Computed values

Compound, Symmetry, System, Functional, Remark, Result
gallium(III) antimonide, -, "(100) film, about 14 Å thick, with P for the outermost Sb", vdW-DF-C09, doubtful, vacuum work function 4.40 eV
ScCuOS, R-3m, -, DFT-PBEsol, -, me* 1.31 mₑ
Rb2LiVS4, Fddd, "(010) surface plane, 6.5 Å film", HISS, -, electron affinity (EA) 2.71 eV
UFe5Si3, P4/mmm, "V_Fe[0] center (14-fold site), 36-atom cell, from the pure elements", DFT-PBEsol, doubtful, formation energy E_f 1.83 eV